Within HSE06 on r2SCAN geometries, an O atom (bonded to 2 Ga and 1 Zn at 1.82 to 1.97 Å) in underdense amorphous InGaZnO4 of density 5.53 g/cm³ (defect-free quenched configuration #1) (remark: such values missed their lab check; a learned potential made the glass) is found to have a nuclear quadrupole coupling constant C_Q of ¹⁷O of 5.75 MHz.